Computed values

## GeNSc3 (P4/mbm)
DFT-r2SCAN results
K0: 121 GPa

## Cs2SnTe5 (I4/mcm)
DFT-r2SCAN results
calculated energy gap: 0.9 eV

## MoNb5 (P4/mmm)
r2SCAN+rVV10 results
particle elongation (Gibbs–Wulff construction): 1
degree of flatness of the equilibrium particle shape: 1
weighted surface energy of the Wulff shape: 2.76 J m-2
formation energy of a 5 nm nanoparticle: 0.329 eV/atom
sphericity of the Wulff shape: 0.96

## Ba15Zr4Ti12SnO48 (Cm)
HSEsol results
atomic volume: 13 Å^3/atom

## Ba9Zn4N (I4/m)
r2SCAN+rVV10 results
atomic volume: 38 Å^3/atom

## huntite C4CaMg3O12 (11-23) surface
DFT-r2SCAN results
surface energy σ: 0.8 J m-2

## Cu2HgSe2SiTe2 (100) surface (C2)
DFT-r2SCAN results
surface energy σ: 0.3 J m-2

## InNaO6Si2 pyroxene
derived from HSE06, and from the study of self-trapping (r2SCAN, with the carrier's self-interaction removed), with any spin-orbit correction results
calculated band gap (including any spin-orbit correction) minus the self-trapped hole level depth: 3.19 eV